HSE06 run on wurtzite ZnO containing 4.17 at.% beryllium relative to total cations, cell and ions relaxed to zero stress, single Zn46Be2O48 SQS cell (remark: not checked against measurements) finished: ε_⊥(0) relative to c at fixed strain = 8.17, static dielectric tensor component ε_33 at fixed strain = 9.05
LDA run on Al0.75Sc0.25N (wurtzite), Ca content 4.17% and Si content 4.17% of cation sites, cell and ions relaxed to zero stress, single Al32Sc12Si2Ca2N48 SQS cell finished: ε_⊥(0) relative to c at fixed strain = 9.71, static dielectric tensor component ε_33 at fixed strain = 13.03
r2SCAN+rVV10 run on wurtzite Al0.67Sc0.33N in which Ca replaces 8.33% of the cations and O replaces 8.33% of the anions, cell and ions relaxed to zero stress, single Al28Sc16Ca4N44O4 SQS cell finished: ε_⊥(0) relative to c at fixed strain = 9.68, static dielectric tensor component ε_33 at fixed strain = 12.98
PBEsol run on wurtzite AlN containing 16.7 at.% gadolinium relative to total cations, (0001) film, -1% epitaxial strain, one Al40Gd8N48 SQS supercell (remark: not checked against measurements) finished: ε_⊥(0) relative to c at fixed strain = 9.84, static dielectric tensor component ε_33 at fixed strain = 11.86
r2SCAN run on wurtzite AlN containing 41.7 at.% scandium relative to total cations, cell and ions relaxed to zero stress, single Al28Sc20N48 SQS cell finished: ε_⊥(0) relative to c at fixed strain = 9.81, static dielectric tensor component ε_33 at fixed strain = 13.86
r2SCAN+rVV10 run on GaN (wurtzite), Ca content 16.7% and Sn content 16.7% of cation sites, cell and ions relaxed to zero stress, single Ga32Ca8Sn8N48 SQS cell (remark: not checked against measurements) finished: ε_⊥(0) relative to c at fixed strain = 11.08, static dielectric tensor component ε_33 at fixed strain = 12.66
LDA run on AlN (wurtzite), Zn content 16.7% and Ti content 16.7% of cation sites, (0001) film, +1% epitaxial strain, one Al32Zn8Ti8N48 SQS supercell (remark: not checked against measurements) finished: ε_⊥(0) relative to c at fixed strain = 10.52, static dielectric tensor component ε_33 at fixed strain = 13.60
r2SCAN+rVV10 run on wurtzite GaN containing 16.7 at.% boron relative to total cations, (0001) film, 0% epitaxial strain, one Ga40B8N48 SQS supercell (remark: not checked against measurements) finished: ε_⊥(0) relative to c at fixed strain = 9.95, static dielectric tensor component ε_33 at fixed strain = 11.84
r2SCAN+rVV10 run on ZnO (wurtzite), Li content 25% and Al content 25% of cation sites, cell and ions relaxed to zero stress, single Zn24Li12Al12O48 SQS cell (remark: not checked against measurements) finished: ε_⊥(0) relative to c at fixed strain = 8.26, static dielectric tensor component ε_33 at fixed strain = 8.71
HSE06 run on wurtzite AlN containing 33.3 at.% antimony relative to total cations, cell and ions relaxed to zero stress, single Al32Sb16N48 SQS cell (remark: linear only in small fields) finished: ε_⊥(0) relative to c at fixed strain = 19.90, static dielectric tensor component ε_33 at fixed strain = 24.36
r2SCAN+rVV10 run on GaN (wurtzite), Mg content 12.5% and Mo content 4.17% of cation sites, cell and ions relaxed to zero stress, single Ga40Mg6Mo2N48 SQS cell (remark: not checked against measurements) finished: ε_⊥(0) relative to c at fixed strain = 10.71, static dielectric tensor component ε_33 at fixed strain = 12.56
r2SCAN run on wurtzite GaN containing 8.33 at.% boron relative to total cations, (0001) film, 0% epitaxial strain, one Ga44B4N48 SQS supercell (remark: not checked against measurements) finished: ε_⊥(0) relative to c at fixed strain = 9.81, static dielectric tensor component ε_33 at fixed strain = 11.04
r2SCAN+rVV10 run on GaN (wurtzite), Li content 8.33% and Hf content 16.7% of cation sites, cell and ions relaxed to zero stress, single Ga36Hf8Li4N48 SQS cell (remark: not checked against measurements) finished: ε_⊥(0) relative to c at fixed strain = 10.40, static dielectric tensor component ε_33 at fixed strain = 12.32
PBEsol run on wurtzite AlN with Y on 8.33% of the cation sites, (0001) film at +1% biaxial strain, one quasi-random Al44Y4N48 cell (remark: not checked against measurements) finished: ε_⊥(0) relative to c at fixed strain = 9.14, static dielectric tensor component ε_33 at fixed strain = 11.28
HSE06 run on wurtzite Al0.67Sc0.33N in which Ca replaces 2.08% of the cations and O replaces 2.08% of the anions, cell and ions relaxed to zero stress, single Al31Sc16CaN47O SQS cell finished: ε_⊥(0) relative to c at fixed strain = 9.28, static dielectric tensor component ε_33 at fixed strain = 13.15
LDA run on AlN (wurtzite), B content 4.17% and La content 4.17% of cation sites, cell and ions relaxed to zero stress, single Al44B2La2N48 SQS cell finished: ε_⊥(0) relative to c at fixed strain = 9.31, static dielectric tensor component ε_33 at fixed strain = 10.99
r2SCAN run on wurtzite GaN containing 33.3 at.% indium relative to total cations, (0001) film, -1% epitaxial strain, one Ga32In16N48 SQS supercell (remark: not checked against measurements) finished: ε_⊥(0) relative to c at fixed strain = 10.48, static dielectric tensor component ε_33 at fixed strain = 11.80
HSE06 run on wurtzite AlN:Y with 16.7% cation substitution and Y columns running along the c axis, no external stress, supercell composition Al40Y8N48 finished: ε_⊥(0) relative to c at fixed strain = 9.13, static dielectric tensor component ε_33 at fixed strain = 11.06
PBEsol run on AlN (wurtzite), Mg content 16.7% and Si content 16.7% of cation sites, (0001) film, 0% epitaxial strain, one Al32Mg8Si8N48 SQS supercell (remark: not checked against measurements) finished: ε_⊥(0) relative to c at fixed strain = 8.63, static dielectric tensor component ε_33 at fixed strain = 10.06
r2SCAN+rVV10 run on wurtzite ZnO with Ca on 25% of the cation sites, (0001) film at -1% biaxial strain, one quasi-random Zn36Ca12O48 cell (remark: not checked against measurements) finished: ε_⊥(0) relative to c at fixed strain = 8.23, static dielectric tensor component ε_33 at fixed strain = 9.83
r2SCAN run on wurtzite AlN with 6.25% Zn on the cation sublattice compensated by V_N on 2.08% of N sites, cell and ions relaxed to zero stress, single Al45Zn3N47 SQS cell finished: ε_⊥(0) relative to c at fixed strain = 7.95, static dielectric tensor component ε_33 at fixed strain = 9.54
r2SCAN run on wurtzite AlN containing 25 at.% scandium relative to total cations, (0001) film, -3% epitaxial strain, one Al36Sc12N48 SQS supercell (remark: not checked against measurements) finished: ε_⊥(0) relative to c at fixed strain = 8.79, static dielectric tensor component ε_33 at fixed strain = 10.62
r2SCAN run on wurtzite AlN with 16.7% La on the cation sublattice, the La atoms occupying only every other basal plane, no external stress, supercell composition Al40La8N48 finished: ε_⊥(0) relative to c at fixed strain = 11.57, static dielectric tensor component ε_33 at fixed strain = 11.65
LDA run on wurtzite ZnO containing 25 at.% cadmium relative to total cations, (0001) film, +1% epitaxial strain, one Zn36Cd12O48 SQS supercell (remark: not checked against measurements; the gap is narrow, which makes responses unsure) finished: ε_⊥(0) relative to c at fixed strain = 11.35, static dielectric tensor component ε_33 at fixed strain = 11.97
LDA run on AlN (wurtzite), Zn content 25% and Ta content 12.5% of cation sites, cell and ions relaxed to zero stress, single Al30Zn12Ta6N48 SQS cell finished: ε_⊥(0) relative to c at fixed strain = 10.04, static dielectric tensor component ε_33 at fixed strain = 13.01
r2SCAN+rVV10 run on wurtzite AlN containing 8.33 at.% scandium relative to total cations, (0001) film, -1% epitaxial strain, one Al44Sc4N48 SQS supercell (remark: not checked against measurements) finished: ε_⊥(0) relative to c at fixed strain = 8.04, static dielectric tensor component ε_33 at fixed strain = 9.70
PBEsol run on wurtzite GaN containing 8.33 at.% gadolinium relative to total cations, (0001) film, +2% epitaxial strain, one Ga44Gd4N48 SQS supercell (remark: not checked against measurements) finished: ε_⊥(0) relative to c at fixed strain = 11.48, static dielectric tensor component ε_33 at fixed strain = 12.86
LDA run on wurtzite Al0.75Sc0.25N containing 16.7 at.% yttrium relative to total cations, (0001) film, +2% epitaxial strain, one Al28Sc12Y8N48 SQS supercell (remark: not checked against measurements) finished: ε_⊥(0) relative to c at fixed strain = 11.00, static dielectric tensor component ε_33 at fixed strain = 17.51
LDA run on AlN (wurtzite), Ga content 4.17% and Y content 4.17% of cation sites, cell and ions relaxed to zero stress, single Al44Ga2Y2N48 SQS cell finished: ε_⊥(0) relative to c at fixed strain = 8.50, static dielectric tensor component ε_33 at fixed strain = 10.06
r2SCAN+rVV10 run on wurtzite Al0.67Sc0.33N containing 16.7 at.% boron relative to total cations, (0001) film, +3% epitaxial strain, one Al24Sc16B8N48 SQS supercell (remark: not checked against measurements) finished: ε_⊥(0) relative to c at fixed strain = 11.49, static dielectric tensor component ε_33 at fixed strain = 18.56
LDA run on wurtzite AlN in which Ti replaces 8.33% of the cations and C replaces 8.33% of the anions, cell and ions relaxed to zero stress, single Al44Ti4C4N44 SQS cell finished: ε_⊥(0) relative to c at fixed strain = 9.01, static dielectric tensor component ε_33 at fixed strain = 11.39
LDA run on Al0.75Sc0.25N (wurtzite), Ca content 4.17% and Hf content 4.17% of cation sites, cell and ions relaxed to zero stress, single Al32Sc12Hf2Ca2N48 SQS cell finished: ε_⊥(0) relative to c at fixed strain = 9.85, static dielectric tensor component ε_33 at fixed strain = 13.59